* Pd3 adsorbed on single-layer 1T-HfS2, most favorable adsorption geometry found, cluster unreacted with the surface: DFT (PBEsol) (remark: the same calculation in r2SCAN+rVV10 missed its lab check; rests on an intact structure that is metastable against reacting with the surface) detachment energy of one atom to an isolated adatom -0.01 eV
* a 5-atom Mn cluster on bare wurtzite ZnO(10-10), lowest form found, unreacted with the surface: r²SCAN+rVV10 (remark: this method missed its lab check; the intact adatom is only metastable; rests on an intact structure that is metastable against reacting with the surface; the flat form isn't level) detachment energy of one atom to an isolated adatom 0.39 eV
* a 3-atom Rh cluster on bare monoclinic WO3(001), lowest form found, unreacted with the surface: rev-vdW-DF2 (remark: the same calculation in r2SCAN+rVV10 missed its lab check; an atom lies within the surface; the flat form isn't level) detachment energy of one atom to an isolated adatom 0.96 eV
* Mn4/MoS2 monolayer, freestanding, with 1 in 16 top S atoms vacant, most favorable adsorption geometry found, cluster unreacted with the surface: r²SCAN+rVV10 (remark: this method missed its lab check; each separated part has a vacancy of its own; rests on an intact structure that is metastable against reacting with the surface; its magnetic state differs between methods; the flat form isn't level) detachment energy of one atom to an isolated adatom -1.32 eV
* Ag(111)-supported Re6 cluster, most favorable adsorption geometry found, cluster unreacted with the surface: r²SCAN+rVV10 (remark: this method missed its lab check; rests on an intact structure that is metastable against reacting with the surface) detachment energy of one atom to an isolated adatom 4.23 eV
* adsorbed tantalum cluster of 6 atoms on single-layer MoSe2, most favorable adsorption geometry found, cluster unreacted with the surface: r²SCAN+rVV10 (remark: this method missed its lab check; a larger cell may hold a lower, longer shape; rests on an intact structure that is metastable against reacting with the surface) detachment energy of one atom to an isolated adatom 4.63 eV
* a 5-atom Co cluster on α-cristobalite SiO2(101) with 4.9 Cl per nm², lowest form found, unreacted with the surface: r²SCAN+rVV10 (remark: this method missed its lab check; an atom lies within the surface; may include a change of the surface itself; includes the cost of raising sunken adatoms to the surface; rests on an intact structure that is metastable against reacting with the surface; the heaped form may be barely stable, or a saddle) detachment energy of one atom to an isolated adatom 2.50 eV
* Rh_5/NH-TiN(111) (full NH layer on the next N sites), most favorable adsorption geometry found, cluster unreacted with the surface: RPBE (remark: the same calculation in r2SCAN+rVV10 missed its lab check; a much lower form counts as reacted only by a slightly stretched bond; rests on an intact structure that is metastable against reacting with the surface; an idealized termination) detachment energy of one atom to an isolated adatom 1.52 eV